Computed values

NiAg, slab model of the (110) surface, film thickness ~8 Å
functional: WC
net magnetic moment: 0.2 μB per atom

(100)-oriented Co3Pd surface [#44], thickness t = 6.4 Å
functional: r2SCAN meta-GGA
net magnetic moment: 1.5 μB per atom

(010)-oriented CoFe surface [#74], thickness t = 4.0 Å
functional: DFT (PBEsol)
net magnetic moment: 2.3 μB per atom

MnCoCuAl [#99]
functional: DFT (PBEsol)
remark: not the ground state
net magnetic moment: 1.1 μB per atom

Mn9Ag2IrN3 [#164]
functional: DFT (PBE)
net magnetic moment: 2.0 μB per atom

(001)-oriented rutile vanadium(IV) oxide surface, thickness t = 5.6 Å
functional: DFT-LDA
net magnetic moment: 0.3 μB per atom

FeCoNi, slab model of the (001) surface, roughly 12 angstroms thick, using the ordered phase's crystallographic axes
functional: DFT (PBE)
net magnetic moment: 1.7 μB per atom

(11-20)-oriented CoPd surface [#187], thickness t = 5.3 Å
functional: DFT (PBE)
net magnetic moment: 1.1 μB per atom